crystal & case & method & remark & molecular adsorption energy (negative if bound) [eV] \\
\hline
clean Ru(0001) & (1,3-cyclohexadiene)(p-cymene)ruthenium adsorbed on a full inhibitor layer of bis(dimethylamino)dimethylsilane (bound by SiMe2(NMe2)2 → SiC6H17N2* + ½ H2; 1.9 per nm²), supercell area of 1.57 nm² & optB88-vdW//r2SCAN+rVV10 & not checked against measurements & -0.96 \\
clean Cu(111) & pyrrole adsorbed, supercell area of 0.88 nm² & r2SCAN+rVV10 & - & -0.90 \\
amorphous SiO2 with 4.1 OH per nm² & bis(ethylcyclopentadienyl)ruthenium adsorbed on a full inhibitor layer of HCOOH (bound by HCOOH + OH* → CHO2* + H2O; 4.1 per nm²), 1.45 nm² cell & r2SCAN+rVV10 & not checked against measurements; one patch of a glass that a learned potential made; the slab has a lower form & -0.87 \\
amorphous Si3N4 with 4.3 NH2 and 4.3 NH per nm² & (tert-butyl)phosphine adsorbed, 1.16 nm² cell & rev-vdW-DF2//r2SCAN+rVV10 & not checked against measurements; one patch of a glass that a learned potential made; the slab has a lower form & -0.47 \\
amorphous Al2O3 with 7.2 OH per nm² & tricarbonyl(trimethylenemethane)ruthenium adsorbed on a full inhibitor layer of (dimethylamino)trimethylsilane (bound by SiMe3(NMe2) + H* → SiC3H9* + C2H7N; 2.7 per nm²), less one molecule per cell,, 1.11 nm² cell & HSE06-D3(BJ)//r2SCAN+rVV10 & not checked against measurements; one patch of a glass that a learned potential made; the slab has a lower form & -0.82 \\
hydroxylated (-111) surface of monoclinic ZrO2, with 4.5 bridging OH groups per nm² & tricarbonyl(trimethylenemethane)ruthenium adsorbed on a full inhibitor layer of 3-hexyne (bound by hexyne + H* → C6H11*; 3.0 per nm²), supercell area of 1.33 nm² & HSE06-D3(BJ)//r2SCAN+rVV10 & not checked against measurements & -0.43 \\
clean C54-TiSi2(001) surface & acetylacetone (enol) adsorbed, supercell area of 1.57 nm² & r2SCAN+rVV10 & not checked against measurements; the slab has a lower form & -2.45 \\
OH-terminated amorphous HfO2 (6.7 OH nm⁻²) & tetrakis(tert-butoxo)hafnium adsorbed on a full inhibitor layer of acetic acid (bound by AcOH + OH* → C2H3O2* + H2O; 6.7 per nm²), less one molecule per cell,, supercell area of 1.19 nm² & rev-vdW-DF2//r2SCAN+rVV10 & not checked against measurements; crowded by its periodic images; includes a rearrangement of the surface; one patch of a glass that a learned potential made & -0.93 \\
clean W(110) & Mo(C6H6)2 adsorbed on a full inhibitor layer of (dimethylamino)trimethylsilane (bound by SiMe3(NMe2) → SiC5H14N* + ½ H2; 2.0 per nm²), less one molecule per cell,, supercell area of 1.48 nm² & optB88-vdW//r2SCAN+rVV10 & not checked against measurements; a structure isn't fully relaxed & -2.75 \\
clean Mo(110) & butanoic acid adsorbed, supercell area of 1.12 nm² & RPBE//r2SCAN+rVV10 & not checked against measurements & -0.40 \\
1 ML H(fcc)/Co(0001) & butanethiol adsorbed, supercell area of 0.84 nm² & RPBE//r2SCAN+rVV10 & not checked against measurements & 0.31 \\
bare TiN(100) slab & tricarbonyl(trimethylenemethane)ruthenium adsorbed on a full inhibitor layer of hexanethiol (bound by HexSH → C6H13S* + ½ H2; 5.6 per nm²), less one molecule per cell,, supercell area of 1.78 nm² & optB88-vdW//r2SCAN+rVV10 & not checked against measurements; its electronic state is in doubt & -0.76 \\